r2SCAN predicts that Ir$_{2}$RhTi in P4/mmm has a cell volume per atom of 14.2 Å^3/atom.
r2SCAN predicts that Rh$_{2}$NiCaB in P4/mmm has a plasma frequency of 3.69 eV, a √⟨v_F²⟩ of 3.73 ×10⁵ m/s, a figure of merit ρ$_{0λ}$ of 15.3 ×10⁻¹⁶ Ω m², a lowest free-carrier plasma energy of 3.33 eV, a highest plasma frequency ω$_{p}$ in any direction of 3.86 eV and a resistivity–mean free path product along the best axis of 14.1 ×10⁻¹⁶ Ω m².
r2SCAN gives ZnZr$_{3}$ in Pm-3n a mean net atomic charge of Zr from Bader analysis of 0.50 e and a mean net atomic charge of Zn from Bader analysis of -1.50 e.
r²SCAN+rVV10 gives C$_{6}$H$_{18}$I$_{4}$N$_{2}$Pb in P2$_{1}$/c an elastic stiffness C46 of -2.7 GPa.